First-principles data

At the optB86b-vdW level, a parallel bilayer of CdI2-type ZnBr2 on PtSe2, strained to a common lattice, AbC BcA stacked (sites lettered from the bottom, anions in capitals, strained to a common lattice) (remark: not checked against measurements) shows a VB edge position relative to E_vac on the upper side of -5.682 eV and a CBM energy referenced to the top-surface vacuum level of -4.325 eV.